Calculated properties

formula & space group & functional & result \\
\hline
rhombohedral InZrS$_{2}$ (indium zirconium sulfide) & R3m, no. 160 & r2SCAN meta-GGA & intermediate-to-maximum principal plasma frequency ratio 1; mean interband contribution to Im ε between 800 and 2500 nm 16.4; ⟨σ$_{abs}$⟩/V over the 700–1350 nm band for a small sphere in H₂O 14.2 μm² per μm³; ⟨σ$_{abs}$⟩/V over the 400–700 nm band for a small sphere in H₂O 12.8 μm² per μm³ \\
tetragonal KCu$_{2}$S$_{2}$ (potassium copper sulfide) & P4$_{2}$/m, no. 84 & r2SCAN+rVV10 & intermediate-to-maximum principal plasma frequency ratio 0.10 \\